Simulation summary

BaSr2CaSe2S2 (#10); DFT-r2SCAN; hole conductivity effective mass (directional harmonic mean): 0.507 m_e; highest Γ-point phonon frequency of the simulation cell: 226.4 cm-1; mixing energy relative to BaSr2CaSe4 and BaSr2CaS4 in the P2/m structure: 23.52 meV atom⁻¹
Ba2AuO2F (#166); DFT-PBEsol (remark: doubtful); hole conductivity effective mass (directional harmonic mean): 3.707 m_e
BaPb2O3 (Imma); LAK; hole conductivity effective mass (directional harmonic mean): 0.749 m_e
CaLi4P2 (#166); r2SCAN+SOC; hole conductivity effective mass (directional harmonic mean): 0.441 m_e
NaBrCl2 (#166); LDA (VWN); hole conductivity effective mass (directional harmonic mean): 1.530 m_e
B4CO4 (#82); revTPSS; hole conductivity effective mass (directional harmonic mean): 1.600 m_e
Pb3ZnSTe3 (#38); MS1 (remark: doubtful); hole conductivity effective mass (directional harmonic mean): 0.469 m_e
SrTeF6 (Fm-3m); DFT-PBEsol; hole conductivity effective mass (directional harmonic mean): 1.119 m_e; isotropic shear modulus μ (Hill approximation): 17.28 GPa; isotropic Young's modulus in the Voigt–Reuss–Hill (VRH) scheme: 46.34 GPa; single-crystal elastic constant C11: 127.6 GPa; single-crystal elastic constant C12: 8.91 GPa
BeCd2Zn2Te5 (#160); DFT-r2SCAN; hole conductivity effective mass (directional harmonic mean): 0.303 m_e
BeLi2Cl4 (#121); r2SCAN+SOC (remark: doubtful); hole conductivity effective mass (directional harmonic mean): 3.120 m_e
Cu2GeSSe2 (#36); mBJ (remark: doubtful); hole conductivity effective mass (directional harmonic mean): 0.988 m_e
W2SnS5Te (#8); r2SCAN+rVV10; hole conductivity effective mass (directional harmonic mean): 0.528 m_e